First-principles data

## H-terminated Si(110) (apart from the reaction site), band of the Si-H stretch of SiH2 bonded to two Si (2 modes per cell) at the reacting site after the step Si2H6(g) → Si2H5* + H* (at two bonded surface atoms (bare Si and bare Si)), 1.3 nm² cell
rev-vdW-DF2 results
remark: the product may have lower forms
mean harmonic wavenumber weighted by IR intensity: 2097 cm-1